First-principles data

With r²SCAN+rVV10, we obtain for a top Hf atom (originally bonded to 4 O and 3 Cl) carrying 3 OH (the surface has 3 Cl fewer) on chlorinated monoclinic HfO2(-111), with 9.2 Cl per nm² (1.31 nm² cell) (remark: a state may be metastable; includes the strain of a crowded layer) an atomic charge of Hf from Bader analysis of 2.73 e, a total net charge on the ligands (Bader) of -2.02 e, a displacement of the Hf atom away from the surface of 0.25 Å, a bond length from the Hf atom to its nearest bonded surface atom of 2.10 Å and a number of unbroken bonds between the Hf atom and the surface of 4.

With r²SCAN+rVV10, we obtain for a top Hf atom (originally bonded to 6 F) carrying 4 acac (the surface has 4 F fewer) on (-111) HfF4 (1.78 nm² slab cell) (remark: a state may be metastable; crowded by its periodic images) an atomic charge of Hf from Bader analysis of 2.87 e, a total net charge on the ligands (Bader) of -2.42 e, a displacement of the Hf atom away from the surface of 0.24 Å, a bond length from the Hf atom to its nearest bonded surface atom of 2.12 Å and a number of unbroken bonds between the Hf atom and the surface of 3.

With r²SCAN+rVV10, we obtain for the point defect Hf_{Pb} in B1 lead monosulfide a QTAIM charge of the Hf atom with the defect in the +2 charge state of 2.25 e.

With r²SCAN+rVV10, we obtain for a top Hf atom (originally bonded to 6 F) carrying 1 PMe3 on amorphous HfOF2 model (1.39 nm² slab cell) (remark: one site of one small amorphous model) an atomic charge of Hf from Bader analysis of 2.80 e, a total net charge on the ligands (Bader) of 0.26 e, a displacement of the Hf atom away from the surface of 0.13 Å, a bond length from the Hf atom to its nearest bonded surface atom of 2.09 Å and a number of unbroken bonds between the Hf atom and the surface of 5.